Computed values

## Br6 Cu1 Np1 (C2)
r²SCAN+rVV10 results
electron mass (at 3° from c): 4.1 m_e
electron mass (along b): 19 m_e
electron mass (at 3° from the normal to the bc plane): 30 m_e

## Co2 Nb1 O9 Sr3 (C2)
r²SCAN+U results
electron mass (at 4° from [10−1]): 0.40 m_e
electron mass (along b): 4.8 m_e
electron mass (at 24° from [101]): 7.0 m_e

## S2 Sn1 (R-3m)
r²SCAN+rVV10 results
electron mass (in the ab plane): 0.37 m_e
electron mass (along c): 2.2 m_e

## Co1 Cu2 O6 Se1 (P-1)
r²SCAN+U results
electron mass (at 7° from [1−10]): 2.5 m_e
electron mass (at 18° from [11−1]): 7.3 m_e
electron mass (at 19° from c): 12 m_e

## F1 H1 Mg1 O1 (P212121)
r2SCAN results
electron mass (along c): 0.47 m_e
electron mass (along b): 0.48 m_e
electron mass (along a): 0.49 m_e

## (NH4)2Mn3(P2O7)2·2H2O (P21/c)
r²SCAN+U+rVV10 results
electron mass (at 19° from [10−1]): 0.48 m_e
electron mass (along b): 0.49 m_e
electron mass (at 18° from [101]): 0.50 m_e

## Cl6 In1 Np1 Pb1 (P-31c)
r²SCAN+rVV10 results
electron mass (in the ab plane): 42 m_e

## C8H18BBr2NO2 (P-1)
r²SCAN+rVV10 results
electron mass (at 12° from [011]): 4.7 m_e
electron mass (at 16° from a): 30 m_e
electron mass (at 13° from [11−1]): 42 m_e

## C12H11FeNO5S (P-1)
r²SCAN+rVV10 results
electron mass (at 23° from the normal to the ac plane): 5.4 m_e
electron mass (at 12° from [01−1]): 11 m_e

## O3 Se1 Tl1 (P21/c)
r2SCAN results
electron mass (at 5° from a): 0.78 m_e
electron mass (along b): 1.1 m_e
electron mass (at 5° from the normal to the ab plane): 2.0 m_e

## Au1 K1 Te3 (C2/c)
r²SCAN+rVV10 results
electron mass (along [101]): 0.25 m_e
electron mass (along b): 0.69 m_e
electron mass (at 8° from [10−1]): 1.7 m_e

## Ga1 I4 Li1 Tl2 (P2/m)
r²SCAN+rVV10 results
electron mass (at 5° from [101]): 0.25 m_e
electron mass (along b): 0.34 m_e
electron mass (at 7° from [10−1]): 0.47 m_e

## Cl2 Ho1 I1 (C2/m)
r²SCAN+rVV10 results
electron mass (along [101]): 0.68 m_e
electron mass (along b): 0.73 m_e
electron mass (at 3° from [10−1]): 2.2 m_e

## La4 N5 Y1 (I4)
r2SCAN results
electron mass (in the ab plane): 0.21 m_e
electron mass (along c): 1.5 m_e

## At1 H1 Sr1 (P4/nmm)
r²SCAN+rVV10 results
electron mass (in the ab plane): 0.51 m_e
electron mass (along c): 0.33 m_e

## Cl6 K2 Sn1 Sr1 (R3)
r²SCAN+rVV10 results
electron mass (in the ab plane): 1.8 m_e
electron mass (along c): 4.3 m_e